Simulation summary

gas-phase oxidative addition of HI to Pt(CH3)2 to form PtH(CH3)2I; ωB97X-D3(BJ); net atomic charge of Pt in the product from Hirshfeld population analysis 0.37 e
oxygen interstitial (O_i) in a-In-Ga-Zn-O with In:Ga:Zn = 3:2:1, at a site where it rests at charge 0 as a peroxide ion, with O bonded to Ga at 1.93 Å, In at 2.28 Å, and O bonded to In at 2.25 Å; HSE06 hybrid DFT (remark: a learned potential made the glass; not checked against measurements, and a related check on crystals missed; a single hole may be bound too weakly; one site in one model; includes a lasting rearrangement of the glass; a lower form of another sort isn't counted); (−/0) defect level below the bottom of the conduction band -0.21 eV; (−/0) defect level above the top of the valence band 2.71 eV
MnP-type NiSi in Pnma, no. 62, Ge atom occupying a Ni lattice site paired with a vacant Ni site (Ge_Ni–Va_Ni), in the lowest form on its migration path; RPBE (remark: a rival form or path lies close; not checked against measurements); relaxation volume ΔV_rel 3.3 Å^3
P segregant at the coincidence interface between Ir(111) and β-Si3N4(0001), one solute atom per 1.60 nm², matched at 25:3 surface cells, rotated by 30°, Si3N4 strained by 3.2% and 3.2%; RPBE (remark: the same calculation in r2SCAN missed its lab check; an idealized interface, with no sites tried inside the Si3N4; includes a transfer of charge that parted faces wouldn't have); Rice-Wang ΔW_sep per solute, solute retained on the cleaved Si3N4 surface (< 0 embrittling) 0.88 eV
NbSi2 in P6222, no. 180, Ni atom occupying a Si lattice site (Ni_Si); PBEsol + defect scattering theory (remark: not checked against measurements); direction-averaged residual resistivity per atomic percent in the dilute limit 49.0 μΩ cm per at.%
gaseous Mn(CO)3, name: tricarbonylmanganese; CCSD(T)//ωB97X-D3(BJ) (remark: not checked against measurements; a ground state's spin is unsure; spin-contaminated); VDE of the anion 1.58 eV
SiH4(ads) on O-precovered Mo(110) with an O areal density of 8.0 × 10^14 cm⁻², 1.12 nm² cell; r²SCAN+rVV10//rev-vdW-DF2 (remark: the same calculation in rev-vdW-DF2 missed its lab check on clean surfaces; the layer rearranges into a higher form than its reference, and a lower one may exist; an adsorbed state may be short-lived; it may split as it lands); ΔE_ads (negative for stable adsorption) -2.28 eV; adsorption energy penalty vs. the clean surface (positive = weaker binding) 0.50 eV
monoclinic (P21/c) ZrO2 with Ta on 12.5% of the cation sites and compensating vacancies on 3.12% of the cation sites, stress-free, one quasi-random Zr27Ta4O64 cell; r2SCAN meta-GGA (remark: not checked against measurements); energy relative to the polar o-phase (Pca2_1) -52.2 meV per formula unit